Computed values

At the PBEsol level, a neutral O vacancy (next to 1 Al and 1 Cu) in Cu3In2AlO6 in C2/m (36-atom cell, from the pure elements) shows a formation energy of 3.97 eV. At the PBEsol level, SnSi7 in P3m1 shows a density of states within about 0.4 eV of the Fermi level of 0.099 states/eV per atom.